DFT results

| Formula | Space group | Case | Theory | Remark | ω_max(Γ) [cm⁻¹] |
|---|---|---|---|---|---|
| O2 Sc1 Sn1 | R3̄m | - | SevenNet-0 (machine-learned potential) | without LO-TO splitting | 526 |
| Hf2 In2 N1 | R3̄m | - | PET-OMAD-S (machine-learned potential) | without LO-TO splitting | 513 |
| La2 Mg2 Pd1 | I4/mmm | ε_biax = +3% in the (001) plane | PBEsol | without LO-TO splitting | 203 |
| Hf1 S3 Se5 Ti3 | P3m1 | - | r2SCAN+D3(BJ) | without LO-TO splitting | 349 |
| WC-type ZrTe | - | ε_biax = +2.4% in the (101̄0) plane | HSE06 | without LO-TO splitting | 202 |
| B1 F1 S1 | Amm2 | - | HSE06+D3 | without LO-TO splitting | 1366 |
| Hg5 S3 Te2 | Imm2 | - | r2SCAN | without LO-TO splitting | 263 |
| Ba3 Lu4 O9 | R32 | ε_biax = -1% in the (0001) plane | PBEsol | without LO-TO splitting | 691 |
| Hg1 Te5 Zn4 | I4̄m2 | +1.2% [100]/[001] shear strain | PBEsol | without LO-TO splitting | 194 |
| Mn6GaSn2Si3 | Cmmm | - | PBEsol | without LO-TO splitting | 344 |
| Ag1 Ba2 Ga1 | R3m | - | HSE06 | without LO-TO splitting | 136 |
| Mg1 Na1 O2 Rb1 | C2/c | - | HSE06 | without LO-TO splitting | 568 |